At the r2SCAN level, a MnTl₂Cl₂Br₄(101) slab (I4/mmm) (thickness t = 17.1 Å) shows a net spin moment of 0.3 μ_B/atom.

According to PBEsol, an orthorhombic ZnGeN₂(010) slab (thickness t = 9.6 Å) has an ionization potential of 6.1 eV.

According to r2SCAN+rVV10, a K₃Sb₂(110) slab (C2/c) (thickness t = 19.3 Å) has an electron work function of 1.9 eV.

At the PBEsol+DMFT level, a Ni₄Co₃V(100) slab (I4/mmm) (thickness t = 3.4 Å) shows a largest long-lived d-shell local moment in the paramagnetic state of 1.673 Bohr magnetons and a largest equal-time local magnetic moment of any d shell of 2.220 Bohr magnetons.

According to HSE06, an In_Zn center (site 5 of 7) in Zn₇CdTe₈ (P3m1) (1-in-21 replacement) has a calculated largest Eg near the Fermi energy of 1.158 eV, a calculated E_LUMO − E_HOMO of 0.000 eV and a largest on-site spin moment of 0.237 Bohr magnetons.

According to PBEsol, a neutral v_N center in BiInCa₂N (P4/mmm) (cell size N_atoms = 30) has a N(E) within ~0.4 eV of EF of 0.201 states/eV per atom.

According to r2SCAN, a neutral Te_W center in MoTiW₂Te₈ (P1) (cell size N_atoms = 24) has a N(E) within ~0.4 eV of EF of 0.560 states/eV per atom.

According to PBEsol, a neutral v_Lu center in AlAuLu (P31m) (cell size N_atoms = 27) has a N(E) within ~0.4 eV of EF of 0.535 states/eV per atom.

According to r2SCAN, a Hf_Sc center (11-fold site) in AuIr₂Sc₄ (R3̄m) (1-in-16 replacement) has a cell length a of 4.590 Å, a cell length c of 22.18 Å, a ⟨d⟩ from the doped site to its 11 NNs of 3.005 Å and a volume change per atom of 0.192 %.

At the v2-sregTM level, the (100) surface of TiNi5Cu2 (I4/mmm) (5.4 Å film) shows an electron work function of 4.8 eV.

According to r2SCAN, a Bi_S center (site 5 of 6) in Zn₅HgS₆ (P3m1) (1-in-24 replacement) has a cell length a of 3.875 Å, a cell length c of 19.33 Å, a ⟨d⟩ from the doped site to its 4 NNs of 2.609 Å and a volume change per atom of 1.980 %.

At the r2SCAN level, Al₂MgBaSi (Imm2) shows a cell length a of 4.594 Å, a b of 4.632 Å, a cell length c of 11.13 Å, a volumetric mass density of 3.416 g/cc, a nearest-neighbor distance averaged over all atoms of 2.818 Å and a minimum interatomic distance of 2.559 Å.

According to r2SCAN, an As_Sb center (site 2 of 3) in AuPd₃La₂Sb₄ (C222) (1-in-12 replacement) has a substitution energy E_sub of -0.2 eV.

At the r2SCAN level, ZnNiMg₄ (Fmmm) shows a cell length a of 8.996 Å, a b of 9.024 Å and a cell length c of 10.89 Å.

According to LDA, KRb₄I₅ (I4/mmm) (remark: doubtful: it includes the strain energy of another functional's geometry) has a ΔEf of -1.8 eV per atom.

At the PET-MAD-S 1.6 (machine-learned potential) level, Cs₂GeF₂Br₃Cl (Fmm2) shows an average volume per atom of 31 Å³ per atom.